Calculations on the etch step (*O)2SiF2 + HCl(g) + NH3(g) → (*O)SiClF2 + *OH + NH3(g) (HCl breaking the Si-O back bond, with NH3 as the proton's relay) on α-quartz SiO2(0001) with 9.7 geminal silanols per nm² (1.44 nm² cell) with HSE06-D3(BJ)//r²SCAN+rVV10 with a ωB97M-V cluster correction (remark: not checked against measurements; a better way to the gas may need less) yield a desorption energy E_des of the volatile product of 0.51 eV.